Simulation summary

[PBEsol] Rh3Ni4, (001)-oriented film, slab thickness ca. 12 Å, Miller indices {100} in the underlying cubic lattice, Ir substitution at the outermost Rh positions: mean distance to the nearest neighbour = 2.500 Å, height between the outermost atoms = 10.28 Å, distance from a replaced site to the nearest atom of the rest of the film = 2.520 Å
[r2SCAN] (110)-oriented Ta2NbRu surface (space group Fm-3m), t_film = 9.0 Å: mean distance to the nearest neighbour = 2.688 Å, distance between the film's outermost nuclei = 7.065 Å, shortest distance between two atoms = 2.632 Å
[r2SCAN] Ta2NbWC4 (space group R3m), (11-20) surface, 7.8 Å film: mean distance to the nearest neighbour = 2.105 Å, distance between the film's outermost nuclei = 6.514 Å, shortest distance between two atoms = 1.998 Å
[r2SCAN] (100)-oriented SrPd2Sb surface (space group Pnma), t_film = 3.9 Å: mean distance to the nearest neighbour = 2.719 Å, distance between the film's outermost nuclei = 2.538 Å, shortest distance between two atoms = 2.604 Å
[r2SCAN] MoPt3Cu2 (space group P4/mmm), (101) surface, 10.7 Å film: mean distance to the nearest neighbour = 2.571 Å, distance between the film's outermost nuclei = 10.44 Å, shortest distance between two atoms = 2.447 Å
[r2SCAN] In4AlN2As3 (space group R3m), (11-20) surface, 5.9 Å film: mean distance to the nearest neighbour = 2.239 Å, distance between the film's outermost nuclei = 4.928 Å, shortest distance between two atoms = 1.785 Å
[r2SCAN] (010)-oriented Cu2SnTe3 surface (space group Imm2), t_film = 6.4 Å: mean distance to the nearest neighbour = 2.558 Å, distance between the film's outermost nuclei = 4.820 Å, shortest distance between two atoms = 2.517 Å
[HSE06] (001)-oriented K2TiBr4I2 surface (space group C2/m), t_film = 12.5 Å: mean distance to the nearest neighbour = 2.762 Å, distance between the film's outermost nuclei = 10.59 Å, shortest distance between two atoms = 2.497 Å